DFT results

## the reaction RhH(CO)* → RhH* + CO* on Rh(111)
harmonic transition-state theory on optB88-vdW//rev-vdW-DF2 results
remark: the same calculation in rev-vdW-DF2 missed its lab check on barriers
log10 of the forward rate coefficient in s⁻¹ at 200 °C: 10.6
log10 of the forward rate coefficient in s⁻¹ at 300 °C: 11.1
log10 of the forward rate coefficient in s⁻¹ at 400 °C: 11.4
base-10 logarithm of the per-site reverse rate constant in s⁻¹ at 300 °C and unit coverages: 11.3

## conversion of surface-bound RuCl₄ and Si(CH₃)₃ into surface-bound RuCl₃ and SiCl(CH₃)₃ on Ru(0001)
harmonic transition-state theory on rev-vdW-DF2 results
remark: this method missed its lab check on barriers; close to its periodic image, so may depend on the cell's size; the barrier may be too low, as DFT didn't follow the whole path; only an estimate, as no saddle converged
log10 of the forward rate constant in site⁻¹ s⁻¹ at 200 °C and unit coverages: -10.5
log10 of the forward rate constant in site⁻¹ s⁻¹ at 300 °C and unit coverages: -5.8
log10 of the forward rate constant in site⁻¹ s⁻¹ at 400 °C and unit coverages: -2.5
base-10 logarithm of the per-site reverse rate constant in s⁻¹ at 300 °C and unit coverages: 2.1

## the reaction Mo(CH2CHCH2)Cp(CO)2* → Mo(CH2CHCH2)Cp(CO)* + CO* on Mo(110) precovered with 1.1 (Cp) per nm², 1.75 nm² cell
harmonic transition-state theory on optB88-vdW//rev-vdW-DF2 results
remark: the same calculation in rev-vdW-DF2 missed its lab check on clean surfaces' barriers; it may split as it lands; may be too fast, as any rise to the separated fragments isn't counted
log10 of the forward rate coefficient in s⁻¹ at 200 °C: 9.4
log10 of the forward rate coefficient in s⁻¹ at 300 °C: 10.0
log10 of the forward rate coefficient in s⁻¹ at 400 °C: 10.4